Computed values

Crystal  Symmetry  observed  Method  Remark  E<sub>f</sub> [eV per atom]
Co<sub>2</sub>Al<sub>9</sub>  P2<sub>1</sub>/c  formation enthalpy = -330 kJ/mol  PW91  doubtful: it includes the strain energy of another functional's geometry  -0.3
Ti<sub>2</sub>AlSn  P6<sub>3</sub>/mmc  -  rSCAN  doubtful: it includes the strain energy of another functional's geometry  -0.2
Mo<sub>6</sub>NiTe<sub>8</sub>  R-3  -  GGA-PBEsol  -  -0.2
ScGaZnO<sub>4</sub>  R3m  -  GGA-PBE  -  -2.3